## ZrTiN2 (P-6m2), -1.5% biaxial strain in the (0001) plane
DFT-PBEsol results
lowest zone-centre optic mode frequency (negative when imaginary): 220.5 cm-1

## hcp Mg (P63/mmc), -0.8% biaxial strain in the (11-20) plane
EAM (force field) results
lowest zone-centre optic mode frequency (negative when imaginary): 126.8 cm-1

## TiHfSr₂O₆ (I4/m, #87)
SevenNet-l3i5 (machine-learned potential) results
lowest zone-centre optic mode frequency (negative when imaginary): -42.42 cm-1

## AlIn₂N₂As (P3m1, #156)
PET-MAD-S 1.6 (machine-learned potential) results
lowest zone-centre optic mode frequency (negative when imaginary): 25.61 cm-1